First-principles data

Formula  Symmetry  System  Method  Result
cubic SrTiO3  Pm-3m  -0.8% uniaxial strain along [111]  PBE  strain energy per atom 0.719 meV atom⁻¹; applied uniaxial stress (σ > 0 for tension) -2.218 GPa
Pt2TlS3  P-3m1  +1.5% biaxial strain in the (0001) plane  PBE  strain energy per atom 3.479 meV atom⁻¹; mean in-plane stress σ∥ (positive = tensile) 1.599 GPa
HfPtS4  P2/m  -1.5% uniaxial strain along [001]  MACE-MPA-0+D3(BJ) (machine-learned potential)  strain energy per atom 1.217 meV atom⁻¹; applied uniaxial stress (σ > 0 for tension) -1.321 GPa
MgGeN2  R3m  +1.5% biaxial strain in the (0001) plane, other dimensions held  PBEsol  strain energy per atom 5.508 meV atom⁻¹; mean in-plane stress σ∥ (positive = tensile) 4.946 GPa
Zn4GeSiO8  I-4  +2% uniaxial strain along [110], other dimensions held  PBE  strain energy per atom 2.836 meV atom⁻¹; applied uniaxial stress (σ > 0 for tension) 3.715 GPa
Mg3Zn2CdO6  Pm  -1.6% uniaxial strain along [010]  r2SCAN  strain energy per atom 1.224 meV atom⁻¹; applied uniaxial stress (σ > 0 for tension) -1.845 GPa
In2Ga2Sb3P  R3m  -1% biaxial strain in the (0001) plane  PBE+D3  strain energy per atom 1.845 meV atom⁻¹; mean in-plane stress σ∥ (positive = tensile) -0.927 GPa
Ti3Ta3C4Si2  P3m1  +1.5% biaxial strain in the (10-10) plane  SevenNet-0 (machine-learned potential)  strain energy per atom 5.197 meV atom⁻¹; mean in-plane stress σ∥ (positive = tensile) 4.397 GPa